Simulation summary

Within LAK on r²SCAN geometries, an O atom (bonded to 2 Ga and 1 Zn; 2.70 Å from the defect) at an O vacancy holding one H (charge +1; as H on metal; the missing O was bonded to 1 In, 1 Ga and 2 Zn; nearest metals Ga at 1.9 Å, In at 2.2 Å, Zn at 2.3 Å, Zn at 2.5 Å and Zn at 3.6 Å) in amorphous InGaZnO4 (cooled at 270 K/ps) (remark: such values missed their lab check; a learned potential made the glass; includes a lasting rearrangement of the glass) is found to have a ¹⁷O NMR quadrupolar coupling parameter C_Q of 4.67 MHz.